DFT results

Formula & Case & Method & Remark & ¹⁷O quadrupolar coupling constant C_Q [MHz] \\
\hline
low-density a-InGaZnO4 model with ρ = 5.53 g·cm⁻³ & O atom (bonded to 2 Ga and 1 Zn; 3.72 Å from the defect) at an O vacancy (charge +2; the missing O was bonded to 1 In, 1 Ga and 1 Zn; nearest metals Ga at 2.0 Å, Zn at 2.1 Å, In at 2.3 Å, Ga at 2.6 Å and Ga at 3.3 Å) & HSE06 on r²SCAN geometries & such values missed their lab check; a learned potential made the glass; includes a lasting rearrangement of the glass & 5.50 \\